We ran r²SCAN+rVV10 on SiHMe3 adsorbed on Ge(100)-(2×1), with one H on each dimer atom (coverage 0.78 × 10¹⁴ cm⁻², molecular state) and found that its minimum nonbonded Si(ads)···H(surf) distance is 3.09 Å.